DFT results

Formula & Space group & Case & expt. & Theory & Remark & Calculated E$_{gap}$ [eV] \\
\hline
Y$_4$InN$_5$ (010) & No. 71 & 9.7 Å film & - & GGA-PBEsol & - & 0.7 \\
In$_2$GaP$_3$ (100) & No. 119 & 4.0 Å film & - & PBEsol+D3(BJ) & - & 1.6 \\
Sn$_8$Ge$_4$Pb$_3$Si & No. 156 & - & - & GGA-PBEsol & - & 0.0 \\
PdAu & No. 166 & - & - & DFT-LDA & - & 0.0 \\
YScN$_2$ (110) & No. 123 & 7.0 Å film & - & HSE & - & 1.1 \\
Li3Sb & Fm-3m & (110) surface, 13.9 Å film & bulk Li3Sb (β, Fm-3m): band gap = 1.25 eV & optB88-vdW & - & 1.1 \\
HfGeTiSiO$_8$ & No. 119 & - & - & PBE0 & - & 3.5 \\
Li$_2$ClF & No. 123 & - & - & TASK & - & 9.6 \\
SrCoNiAs2 & I-4m2 & - & - & GGA-PBE & - & 0.0 \\
alpha-quartz SiO$_2$ & No. 154 & - & band gap = 8.9 eV (hexagonal, direct) & DFT-LDA & - & 5.8 \\
CsICl$_2$ (11$\bar{2}$0) & No. 166 & 15.0 Å film & - & HSE06@PBE & - & 3.2 \\
AlSb (110) & - & 4.4 Å film & bulk AlSb (zincblende, F-43m): band gap = 1.62 eV & r2SCAN+D3(BJ) & - & 1.7 \\
Hf$_4$Zr$_3$TiS$_{16}$ & No. 164 & - & - & rev-vdW-DF2 & - & 0.4 \\
Ga$_3$NPAs & No. 8 & - & - & r2SCAN+D3(BJ) & doubtful: so small a gap may close between the k-points & 0.1 \\
FeNiSi2 & P21 & (001) surface, 13.4 Å film & - & DFT-LDA & doubtful & 0.0 \\
ordered In$_{0.5}$Ga$_{0.5}$Se & No. 156 & sheet, 1 layer & - & r2SCAN+D3(BJ) & - & 2.0 \\